DFT results

substitutional P on W sites at the (112)[1-10] symmetric tilt grain boundary of C11b-WSi2, substitutional at the most compressed W site, one solute per 0.82 nm²
functional: r²SCAN
remark: not checked against measurements; the solute relaxes over 1 Å off that site
segregation energy relative to a substitutional site in bulk WSi2 (negative = favorable segregation): -1.96 eV